Simulation summary

* phenacite-type germanium nitride, (0001) facet, 6.2 Å thick film: revPBE+D3(BJ) CBM depth below vacuum 4.67 eV
* low cristobalite (silica), (001) facet, 10.7 Å thick film: HSE06 CBM depth below vacuum 4.06 eV; vs experiment: SiO2 (phase not stated): electron affinity = 0.9 eV
* HfO₄W (P2₁/c), (001) facet, 7.7 Å thick film: PBE CBM depth below vacuum 3.64 eV
* Al₃As₂Sb (P3m1), (11-20) facet, 4.1 Å thick film: r2SCAN CBM depth below vacuum 3.61 eV